Task: estimate the LDA on r2SCAN+rVV10 geometries result for a shorted capacitor of wurtzite Al0.67Sc0.33N (0001) on Pt(111) and under Nb-ended NbN(111) (8 cation planes thick, ordered alloy with zigzag chains of the rarer cation, fcc Pt and rock-salt NbN strained to fit the film, abrupt single-domain model, polarized toward the top interface) (remark: the same calculation in HSE06 missed its lab check; the top electrode is strained by up to 5.0%; a band edge is near the Fermi level in r2SCAN+rVV10, so carriers may spill into the film).
Answer: n-type Schottky barrier with polarisation pointing away from the interface 1.27 eV, E<sub>C</sub> − E<sub>F</sub> at the interface that the polarisation points towards 0.03 eV, Φ<sub>p</sub> (P pointing away from the interface) 1.10 eV and Schottky barrier for holes Φ<sub>Bp</sub> (P toward the contact) 2.34 eV

Task: estimate the TASK on r2SCAN+rVV10 geometries result for an orthorhombic (Pca2_1) HfO<sub>2</sub>(111) ferroelectric capacitor with Ru(0001) electrodes at zero bias (6 cation planes thick, hcp Ru strained to fit the film, abrupt single-domain model, polarization counted from cubic fluorite, with 1/2 O added for each outermost cation at its top interface, polarized away from the top interface) (remark: the same calculation in HSE06 missed its lab check).
Answer: n-type Schottky barrier with polarisation pointing away from the interface 3.27 eV, E<sub>C</sub> − E<sub>F</sub> at the interface that the polarisation points towards 2.86 eV, Φ<sub>p</sub> (P pointing away from the interface) 2.52 eV and Schottky barrier for holes Φ<sub>Bp</sub> (P toward the contact) 2.93 eV

Q: What does r2SCAN+rVV10 give for a shorted capacitor of tetragonal (P4mm) BaTiO3 (001) between Ru(0001) electrodes (11 cation planes thick, ending in BaO, hcp Ru strained to fit the film, single domain) (remark: the same calculation in HSE06 missed its lab check; an interface reacted)?
A: The n-type Schottky barrier with polarisation pointing away from the interface is 0.54 eV, the E<sub>C</sub> − E<sub>F</sub> at the interface that the polarisation points towards is 0.72 eV, the Φ<sub>p</sub> (P pointing away from the interface) is 1.69 eV and the Schottky barrier for holes Φ<sub>Bp</sub> (P toward the contact) is 1.51 eV.

Task: estimate the TASK on r2SCAN+rVV10 geometries result for a polar tetragonal (P4mm) BaTiO<sub>3</sub>(001) slab between the (001) faces of two short-circuited platinum electrodes (BaO-terminated film, 17 cation planes, fcc Pt electrodes clamped to the film lattice, abrupt monodomain model, top interface with a full layer of Ca on the outermost cation sites, polarization pointing into the bottom interface) (remark: the same calculation in HSE06 missed its lab check).
Answer: n-type Schottky barrier with polarisation pointing away from the interface 1.12 eV, E<sub>C</sub> − E<sub>F</sub> at the interface that the polarisation points towards 1.36 eV, Φ<sub>p</sub> (P pointing away from the interface) 1.51 eV and Schottky barrier for holes Φ<sub>Bp</sub> (P toward the contact) 1.27 eV

Task: estimate the PBEsol on r2SCAN+rVV10 geometries result for a wurtzite Zn<sub>0.67</sub>Mg<sub>0.33</sub>O(0001) capacitor with N-terminated WN(0001) electrodes under short-circuit boundary conditions (t = 8 cation layers, ordered zigzag chains of minority cations, WN (NiAs type) strained to film, monodomain, abrupt interfaces) (remark: the same calculation in HSE06 missed its lab check; an electrode reconstructed; carriers spilled into the film in r2SCAN+rVV10, so barriers and fields reflect a pinned band edge, not the interface).
Answer: n-type Schottky barrier with polarisation pointing away from the interface 1.73 eV, E<sub>C</sub> − E<sub>F</sub> at the interface that the polarisation points towards 1.21 eV, Φ<sub>p</sub> (P pointing away from the interface) -0.09 eV and Schottky barrier for holes Φ<sub>Bp</sub> (P toward the contact) 0.43 eV

Task: estimate the PBEsol on r2SCAN+rVV10 geometries result for a short-circuited CoSi<sub>2</sub>(001)/ZrO<sub>2</sub>(001)/CoSi<sub>2</sub>(001) capacitor with a ferroelectric Pca2_1 film and Co-terminated electrodes (thickness = 8 cation planes, misfit strain applied to the fluorite-type CoSi<sub>2</sub> electrodes, abrupt interfaces and a single domain assumed, polarization w.r.t. nonpolar cubic fluorite) (remark: the same calculation in HSE06 missed its lab check).
Answer: n-type Schottky barrier with polarisation pointing away from the interface 1.11 eV, E<sub>C</sub> − E<sub>F</sub> at the interface that the polarisation points towards 2.52 eV and Schottky barrier for holes Φ<sub>Bp</sub> (P toward the contact) 1.34 eV

Q: What does PBEsol on r2SCAN+rVV10 geometries give for polar o-phase (Pca21) Hf<sub>0.5</sub>Zr<sub>0.5</sub>O<sub>2</sub>(001) with RuAl(110) top and bottom contacts shorted together (8 cation planes, ordered alloy, strained CsCl-type RuAl (film lattice), abrupt monodomain, P vs cubic fluorite, +1/2 N per outermost cation at the top interface, P away from the top interface) (remark: the same calculation in HSE06 missed its lab check)?
A: The n-type Schottky barrier with polarisation pointing away from the interface is 1.51 eV, the E<sub>C</sub> − E<sub>F</sub> at the interface that the polarisation points towards is 1.45 eV, the Φ<sub>p</sub> (P pointing away from the interface) is 2.54 eV and the Schottky barrier for holes Φ<sub>Bp</sub> (P toward the contact) is 2.61 eV.

Q: What does LDA on r2SCAN+rVV10 geometries give for (0001)-oriented wurtzite-type Al<sub>0.67</sub>Sc<sub>0.33</sub>N between Ru(0001) electrodes at zero bias (8 cation planes thick, ordered alloy with zigzag chains of the rarer cation, hcp Ru strained to fit the film, abrupt single-domain model, with 1/3 N added for each outermost cation at its top interface, polarized away from the top interface) (remark: the same calculation in HSE06 missed its lab check)?
A: The n-type Schottky barrier with polarisation pointing away from the interface is 1.61 eV, the E<sub>C</sub> − E<sub>F</sub> at the interface that the polarisation points towards is 1.35 eV, the Φ<sub>p</sub> (P pointing away from the interface) is 1.09 eV and the Schottky barrier for holes Φ<sub>Bp</sub> (P toward the contact) is 1.35 eV.